{"compound": "Cd₄Cu₇As", "space_group": "Pnnm", "system": "relaxed using the r2SCAN functional, c the shortest axis and b the longest", "method": "LAK + Boltzmann transport with a constant relaxation time", "remark": "the same calculation in r2SCAN missed its lab check on Hall coefficients for a constant mean free path; a component's sign depends on the scattering that is assumed", "ordinary weak-field Hall coefficient at 295 K (negative if electron-like) (field along a) [×10⁻¹⁰ m³/C]": -0.436, "ordinary weak-field Hall coefficient at 295 K (negative if electron-like) (field along b) [×10⁻¹⁰ m³/C]": 0.439, "ordinary weak-field Hall coefficient at 295 K (negative if electron-like) (field along c) [×10⁻¹⁰ m³/C]": -0.615, "ordinary weak-field Hall coefficient at 295 K (negative if electron-like) (averaged over directions) [×10⁻¹⁰ m³/C]": -0.204}
{"compound": "Al", "space_group": "Fm-3m", "system": "Cu-F complex (substitutional Cu and off-center substitutional F on two Al sites), separated by 2.40 Å, their lattice sites by 2.82 Å, no host atom adjacent to both, 2 Al around F, 108-site supercell", "method": "r²SCAN", "change in the relaxation volume on pairing [Å³]": 2.1, "largest displacement of a host atom [Å]": 0.10, "Bader charge of Cu [e]": -1.20, "shortest Cu-Al distance [Å]": 2.50, "displacement of Cu off the lattice site [Å]": 0.45, "Bader charge of F [e]": -0.99}
{"compound": "hydroxylated α-cristobalite SiO₂(101) surface with a single-silanol density of 4.9 OH/nm²", "system": "etch step (*NH)2(*O)SiF + CH3F(g) → (*NH)(*O)SiF2 + *NH(CH3) (CH3F breaking the Si-N back bond; NH in place of two of the site's O neighbours), 1.63 nm^2 surface supercell", "method": "transition-state theory on HSE06-D3(BJ)//r2SCAN+rVV10", "remark": "r2SCAN+rVV10 missed its lab check on barriers; a lower path may exist", "log10 of the rate of crossing the barrier in s⁻¹ (from the gas at 1 Torr, per free site, 25 °C)": -46.9, "log10 of the rate of crossing the barrier in s⁻¹ (from the gas at 1 Torr, per free site, 250 °C)": -26.1, "log10 of the rate of crossing the barrier in s⁻¹ (from the gas at 1 Torr, per free site, 600 °C)": -14.9, "log10 of the rate constant of crossing the barrier in s⁻¹ (from the adsorbed state, 25 °C)": -44.1, "log10 of the rate constant of crossing the barrier in s⁻¹ (from the adsorbed state, 250 °C)": -20.4, "log10 of the rate constant of crossing the barrier in s⁻¹ (from the adsorbed state, 600 °C)": -7.8}
{"compound": "dissociative electron ionisation of isolated Si₂H₅(NiPr₂) (products: SiH₂(NiPr₂), SiH₃⁺, 2 e⁻)", "system": "parent molecule: (diisopropylamino)disilane", "method": "B2GP-PLYP-D3(BJ)//ωB97X-D3(BJ)", "remark": "not checked against measurements", "thermochemical threshold energy at 0 K [eV]": 11.10}
{"compound": "an extra H atom in amorphous Ti42Si8N50", "system": "in one cell, at the most stable site, with nearby atoms Si 1.50, Ti 2.19, N 2.40 Å away, without zero-point energy", "method": "r²SCAN", "remark": "not checked against measurements; the glass itself settled at a site, which makes this unsure; a learned potential made the glass", "solution energy at the most stable site (per atom, from H2 gas) [eV]": -0.84}
{"compound": "the gas-phase reaction GeH3Cl → GeH2Cl + H", "method": "PBE0-D3(BJ)", "bond dissociation enthalpy at 298 K [kJ/mol]": 333.5, "reaction entropy at 298 K and 1 bar [J/(mol K)]": 126}
{"compound": "monoclinic HfO₂", "system": "V(O), charge +1, spin 1/2, on the O site with 3 Hf at a mean 2.08 Å, about C1 symmetry, nucleus: Hf with 6 O at 2.03 to 2.17 Å, 4.1 Å from the atom with the most spin", "method": "HSE06", "remark": "hardly checked against measurements for such a metal; the orbital term is left out, and may be large; the isotropic part lacks core polarization", "isotropic ¹⁷⁷Hf hyperfine coupling a [MHz]": 105, "axial ¹⁷⁷Hf hyperfine coupling b (A∥ = a + 2b) [MHz]": 8.79}
{"compound": "the gas-phase dissociative ionization e⁻ + WCl(NH2) → W(NH2)⁺ + Cl + 2 e⁻", "method": "CCSD(T)//ωB97X-D3(BJ)", "remark": "not checked against measurements; a ground state's spin is unsure", "thermochemical threshold energy at 0 K [eV]": 11.41}
{"compound": "Ru(0001), with a quarter layer of O in hcp hollows (2×2)", "system": "surface Ru atom (bonded to O and 9 Ru, and to Br of the adsorbate; 1.1 Å below the adsorbate-free surface's top heavy atom; one of 3 alike) beside reacted HBr (split into Br (on Ru) and H (on Ru)), coverage 0.99 per nm²", "method": "r2SCAN+rVV10", "remark": "other products may be lower", "bond length Ru-O [Å]": 2.02, "shortest bond length Ru-Ru [Å]": 2.59, "longest bond length Ru-Ru [Å]": 2.83, "bond length Ru-Br (to the adsorbate) [Å]": 2.60}
{"compound": "H-terminated Si(001)-(2×1) except at the reaction site", "system": "reaction Ge2H6(g) → GeH3* + GeH3* (dissociative adsorption) at neighbouring atoms of two dimers in one row (bare Si and bare Si), periodic surface cell, 2.36 nm²", "method": "transition-state theory on RPBE//r2SCAN+rVV10", "remark": "r2SCAN+rVV10 missed its lab check on barriers; a lower path may exist", "log10 of the rate of crossing the barrier in s⁻¹ (from the gas at 1 Torr, per free site, 400 °C)": -4.6, "log10 of the rate of crossing the barrier in s⁻¹ (from the gas at 1 Torr, per free site, 600 °C)": -3.2, "log10 of the rate of crossing the barrier in s⁻¹ (from the gas at 1 Torr, per free site, 800 °C)": -2.2, "log10 of the rate of crossing the barrier in s⁻¹ (from the gas at 1 Torr, per free site, 1000 °C)": -1.6}
{"compound": "the gas-phase reaction Rh(acac)(C2H4)2 → Rh(acac)(C2H4) + C2H4", "system": "acac: acetylacetonato", "method": "a collision-limit estimate on r2SCAN-D4//PBE0-D3(BJ)", "remark": "not checked against measurements", "log10 of an upper bound on the high-pressure rate constant in s⁻¹ (200 °C)": -1.6, "log10 of an upper bound on the high-pressure rate constant in s⁻¹ (300 °C)": 2.0, "log10 of an upper bound on the high-pressure rate constant in s⁻¹ (400 °C)": 4.5}
{"compound": "underdense amorphous InGaZnO₄ of density 5.53 g/cm³", "system": "Ga atom (bonded to 4 O at 1.80 to 1.91 Å) (the lower in coupling of 2 such), no defects, quench #5", "method": "LAK on r2SCAN geometries", "remark": "such values missed their lab check; a learned potential made the glass", "quadrupole coupling C_Q of ⁷¹Ga [MHz]": 18.7}
{"compound": "gas-phase dissociative electron attachment e⁻ + Hf(vinyl)(OMe)3 → Hf(OMe)3 + C2H3⁻", "method": "r2SCAN-D4//ωB97X-D3(BJ)", "remark": "not checked against measurements", "thermochemical threshold energy at 0 K [eV]": 3.01}
{"compound": "amorphous phase of In-Ga-Zn-O with 1:1:2 cation stoichiometry", "system": "Zn atom (bonded to 4 O; 3.81 Å from the defect) at an O vacancy holding one H (charge -1; as H on metal; the missing O was bonded to 1 In and 2 Zn; nearest metals Zn at 1.9 Å, Zn at 2.3 Å, Zn at 2.9 Å, In at 2.9 Å and Zn at 3.3 Å)", "method": "HSE06 on r2SCAN geometries", "remark": "such values missed their lab check; a learned potential made the glass; it may ionize in a larger cell; metals trap two of the electrons, and in HSE06 such forms are almost never as stable as charge +1; includes a lasting rearrangement of the glass; the sign means little, as η is near 1", "quadrupole coupling C_Q of ⁶⁷Zn [MHz]": 20.3}
{"compound": "reaction of adsorbed NH with adsorbed O to form adsorbed OH and adsorbed N on copper (111)", "method": "harmonic transition-state theory on RPBE//rev-vdW-DF2", "log10 of the forward rate constant in s⁻¹ (200 °C, per site at unit coverages)": -1.4, "log10 of the forward rate constant in s⁻¹ (300 °C, per site at unit coverages)": 1.1, "log10 of the forward rate constant in s⁻¹ (400 °C, per site at unit coverages)": 3.0, "log10 of the backward rate constant in s⁻¹ (300 °C, per site at unit coverages)": 6.7}
{"compound": "gas-phase reaction Hf(MeCp)2(CH3)2 + Si(OH)(NH2)3 → Hf(OSi(NH2)3)(MeCp)(CH3)2 + MeCpH", "system": "second reactant: a molecular model of a silanol on nitride; surface modeled: silicon nitride; MeCpH: 1-methylcyclopentadiene", "method": "PW6B95-D3(BJ)//ωB97X-D3(BJ)", "remark": "not checked against measurements", "reaction enthalpy at 298 K [kJ/mol]": 1.9}
{"compound": "amorphous In-Zn oxide (In:Zn = 1:2)", "system": "metal atom (of those within 4 Å) whose 1s level changes most at an O vacancy (charge +2)", "method": "HSE06 ΔSCF on r2SCAN geometries", "remark": "not checked against measurements; a learned potential made the glass; without the cell's charged background, about 0.2 eV higher per unit of positive charge; some sites include a lasting rearrangement of the glass", "core-level Zn 2p binding-energy shift (relative to its element's mean in the defect-free film, mean over 4 sites where that is Zn) [eV]": 0.80, "core-level Zn 2p binding-energy shift (relative to its element's mean in the defect-free film, lowest of 4 sites where that is Zn) [eV]": 0.60, "core-level Zn 2p binding-energy shift (relative to its element's mean in the defect-free film, highest of 4 sites where that is Zn) [eV]": 1.16}
{"compound": "ZrO₂:Ba (9.38 cat%) in the monoclinic P21/c phase with compensating V_O on 4.69% of sites", "system": "zero external stress, random alloy modelled by one Zr₂₉Ba₃O₆₁ SQS", "method": "r²SCAN", "remark": "not checked against measurements", "mean optical permittivity": 4.74}
{"compound": "PF₃* dissociation to PF₂* + F* on the IrAl(110) surface exposing both Al and Ir", "method": "rev-vdW-DF2", "remark": "this method missed its lab check; no saddle, as the path falls straight to the products", "energy of the proposed path's top above the adsorbed reactant [eV]": 0.22, "energy of the proposed path's top relative to the gas-phase reactant [eV]": -1.76}
{"compound": "amorphous phase of In-Ga-Zn-O with 1:3:2 cation stoichiometry", "system": "O atom (bonded to 1 In, 2 Ga and 1 Zn; to 1 In, 1 Ga and 1 Zn without the defect; 2.45 Å from the defect) at interstitial H (charge -1; as H on metal; nearest metals Zn at 1.8 Å, In at 1.9 Å, Ga at 2.7 Å, In at 3.2 Å and Ga at 3.2 Å)", "method": "HSE06 on r2SCAN geometries", "remark": "such values missed their lab check; a learned potential made the glass; usually not the lowest form at this charge", "quadrupole coupling C_Q of ¹⁷O [MHz]": -1.53}
{"compound": "Cu₂O(100) with 5.6 bridging OH/nm² (model of native copper oxide)", "system": "MoCl5 adsorbed on a full inhibitor layer of (dimethylamino)trimethylsilane (bound by SiMe3(NMe2) + H* → SiC3H9* + C2H7N; 2.8 per nm²), simulation cell cross-section 1.43 nm²", "method": "transition-state theory on rev-vdW-DF2//r2SCAN+rVV10", "remark": "not checked against measurements; its electronic state is in doubt; the adsorbed precursor is ionized, so this holds only at about one per cell; with estimated vibrations", "Arrhenius activation energy of molecular desorption (400 °C) [eV]": 0.63, "log10 of the rate constant of molecular desorption in s⁻¹ (250 °C)": 10.3, "log10 of the rate constant of molecular desorption in s⁻¹ (400 °C)": 11.7, "log10 of the rate constant of molecular desorption in s⁻¹ (550 °C)": 12.5}
{"compound": "gaseous BMe3", "system": "name: trimethylborane", "method": "ωB97M-V//ωB97X-D3(BJ)", "change in the cation's energy on relaxing from the neutral's geometry [eV]": -0.94}
{"compound": "single Mo adatom at a close-packed step of Ta(110)", "method": "transition-state theory on RPBE with PBEsol's prefactor", "remark": "the same calculation in r2SCAN+rVV10 missed its lab check on barriers", "rate per path of descending the step by a hop (25 °C) [s⁻¹]": 9.7e-22, "rate per path of descending the step by a hop (100 °C) [s⁻¹]": 5.1e-15, "rate per path of descending the step by a hop (250 °C) [s⁻¹]": 2.4e-07, "rate per path of descending the step by a hop (400 °C) [s⁻¹]": 0.0042}
{"compound": "amorphous-phase In₂O₃", "system": "O atom (bonded to 3 In; 3.05 Å from the defect) at an O vacancy holding one H (charge +1; as H on metal; the missing O was bonded to 3 In; nearest metals In at 2.0 Å, In at 2.2 Å, In at 2.5 Å, In at 3.2 Å and In at 3.7 Å)", "method": "HSE06 on r2SCAN geometries", "remark": "such values missed their lab check; a learned potential made the glass", "quadrupole coupling C_Q of ¹⁷O [MHz]": 6.37}